diffusion of N along the Σ11 (113)[1-10] symmetric tilt GB in fcc Au; r2SCAN meta-GGA (remark: this method missed its lab check); energy of the substitutional N above the most stable state of N there: 0.23 eV; energy of the interstitial N above the most stable state of N there: 0.00 eV
N diffusion along the coincidence interface of Rh(111) with Ta-terminated WC-type TaN(0001), 16:13 lattice match, 13.9° rotation, strains of 1.5% and 1.5% in TaN; DFT (PBEsol) (remark: the same calculation in r2SCAN missed its lab check; an idealized interface); energy of the substitutional N above the most stable state of N there: 1.15 eV; energy of the interstitial N above the most stable state of N there: 0.00 eV